## amorphous HfO$_{2}$ film surface with an areal OH density of 6.7/nm², reaction O-H* + Hf(MeCp)2Me(OMe) → O-Hf(MeCp)2(OMe)* + CH4 (Hf(MeCp)2Me(OMe) = methoxo(methyl)bis(methylcyclopentadienyl)hafnium) at a full inhibitor layer of butylphosphonic acid (bound by BuPO3H2 + OH* → PC4H10O3* + H2O; 3.3 per nm²), less one molecule per cell,, 1.19 nm² slab cell, gas phase at 10 Pa
transition-state theory on ωB97M-V//r2SCAN+rVV10 results
remark: not checked against measurements; a product has no bond to the surface, and might desorb; a surface atom is drawn up, over an unknown barrier; an unconfirmed saddle; one patch of a glass that a learned potential made; the separated products may be too high; with estimated vibrations
log10 of the net rate per site in s⁻¹ at 150 °C, ignoring competing reactions: 0.0
log10 of the net rate per site in s⁻¹ at 250 °C, ignoring competing reactions: -0.4
log10 of the net rate per site in s⁻¹ at 350 °C, ignoring competing reactions: -0.9

## o-ZrO$_{2}$ (Pca2₁, polar), (001) film, biaxial in-plane strain of +1%
r2SCAN+rVV10 results
crystal density: 5.953 g/cm^3
effective frequency of the polar phonons: 297 cm⁻¹